tetragonal InAuPd [I4mm, No. 107] (-1.5% [001] uniaxial strain) was studied in DFT-r2SCAN, where its mean transverse strain equals 0.742 %.
monoclinic Bi3SbS3 [P2_1/m, No. 11] (under biaxial strain of -2% in the (100) plane) was studied in DFT-r2SCAN, where its lattice constant a equals 9.010 Å, its lattice constant b equals 4.077 Å, its lattice constant c equals 11.76 Å, its density equals 6.503 g/cm³, its mean distance to the nearest neighbour equals 2.712 Å and its shortest distance from Sb to its first shell of neighbours equals 2.942 Å.
monoclinic LuLaH2O2S2 [Pm, No. 6] was studied in DFT-PBEsol (remark: doubtful), where its hole mass (harmonic mean over directions) equals 0.551 m_e.
SmNiRuGe2 [I-4m2] was studied in DFT-r2SCAN, where its volume equals 17.5 Å³ per atom.
tetragonal Al4Ni3Co [P4/mmm, No. 123] was studied in DFT-r2SCAN, where its density equals 6.079 g/cm³, its mean distance to the nearest neighbour equals 2.473 Å, its lattice constant a equals 5.700 Å, its lattice constant c equals 2.884 Å and its mean distance from the Co site to its 8 nearest neighbours equals 2.468 Å.
Within DFT-PBEsol, trigonal ZrSrTeO6 [P312, No. 149] is found to have a bulk modulus of 92 GPa.
Within DFT-HSE06, hexagonal AlCoLa3S7 [P6_3, No. 173] (FM state) is found to have a largest spin moment on one atom of 2.557 μB.
rhombohedral BiKSeTe [R3m, No. 160] was studied in DFT-r2SCAN, where its volume equals 33.8 Å³ per atom.